With ωB97X-D3(BJ), we obtain for gaseous C2H3 (name: vinyl radical) a C-C distance of 1.303 Å, a shortest C-H bond length of 1.082 Å and a longest C-H bond length of 1.093 Å. With ωB97X-D3(BJ), we obtain for gaseous CMe⁻ (triplet, anion of: methylcarbon) a C-C distance of 1.516 Å.